DFT results

Q: What does r2SCAN give for a (11-22)-oriented surface of BaGe3O9Ti (P-6c2)?
A: The surface energy is 1.36 J m⁻².

Q: What does r2SCAN give for AgSbSe (Pnma)?
A: The bulk modulus B is 43 GPa.

Task: estimate the HSE06 result for O4SZn (F-43m).
Answer: theoretical band gap 6.55 eV

Task: estimate the r2SCAN result for a (0001)-oriented surface of Dy2PdZn16 (R3m).
Answer: surface energy 1.18 J m⁻²

Q: What does PBEsol give for LiCoAs (P4/nmm)?
A: The volume per atom is 13.8 A^3/atom.

Q: What does RPBE give for the (11-20) surface of TiVO3 (R3c)?
A: The adsorption energy of atomic hydrogen at the GGA-RPBE level is -0.43 eV, the adsorption energy of atomic nitrogen at the GGA-RPBE level is -0.67 eV and the hydrogen adsorption energy minus nitrogen adsorption energy calculated with the RPBE functional is 0.24 eV.

Task: estimate the r2SCAN result for Cs2MgBr4 (Pnma).
Answer: volume per atom 40.3 A^3/atom

Q: What does r²SCAN, against HSE06's band edges give for a Mo substitutional on Nb in Li4Nb3O12Ta (R3)?
A: The donor depth below Ec is 1.31 eV, the energy of the defect's acceptor level (E_VBM = 0) is 3.87 eV, the min(ET − EV, EC − ET) for the deepest defect level is 1.31 eV, the defect luminescence band maximum is 2.66 eV and the classical capture barrier is 1.68 eV.

Q: What does r2SCAN give for the (01-12) surface of hR24-WB3 (R-3m)?
A: The surface energy is 2.96 J m⁻².

Q: What does r2SCAN give for CSiTi3 (Pm-3m)?
A: The volumetric mass density is 4.38 g/cc, the formation energy with respect to competing phases is 240 meV per atom, the crystal binding energy relative to isolated atoms is 5.90 eV per atom and the density of states at the Fermi level is 0.87 per eV per atom.

Task: estimate the r2SCAN result for LaNbSi3 (P63/mmc).
Answer: mean formation energy of a set of vacancies 2.10 eV

Task: estimate the r²SCAN+rVV10 result for Sc10Te19 (P42/n).
Answer: heat of formation -1.09 eV per atom